| Formula | Symmetry | Method | avg. NN distance at the K site (8 neighbors) [Å] |
|---|---|---|---|
| K2SnMg2Te4 | C2/m | r²SCAN | 3.759 |